First-principles data

LDA run on Cs₂SnSb₂ [C2/c], neutral vacant Sb site, 30-atom supercell, referenced to the pure elements (remark: doubtful: it includes the strain energy of another functional's geometry) finished: E_form = 1.11 eV